When a Zn atom (neighbours O at 1.98, 2.05, 2.09 and 2.33 Å; H at 1.74 Å; nearest metal In at 3.10 Å; 1.74 Å from the defect) at interstitial H (charge -1; as H on metal; nearest metals Zn at 1.7 Å, In at 2.0 Å, Zn at 2.1 Å, Ga at 2.7 Å and Ga at 3.4 Å) in amorphous InGaZnO<sub>4</sub> quenched at 270 K/ps is calculated with LAK on r²SCAN geometries (remark: such values missed their lab check; a learned potential made the glass; usually not the lowest form at this charge; the sign means little, as η is near 1), the quadrupole coupling C_Q of ⁶⁷Zn is -20.6 MHz and the field-gradient asymmetry η is 0.95.